First-principles data

Task: estimate the rev-vdW-DF2 result for the reaction Ru(dmbd)(CO)3* → Ru(dmbd)(CO)2* + CO* on Ru(0001) precovered with 0.6 dmbd per nm² (1.59 nm² cell, dmbd: 2,3-dimethylbutadiene).
Answer: Ru–C distance in the transition state, breaking bond 2.53 Å, TS imaginary mode frequency with a frozen slab (absolute value) 81 cm-1, q<sub>Bader</sub>(ads) at the TS -1.32 e and ΔZPE‡ (forward) 0.03 eV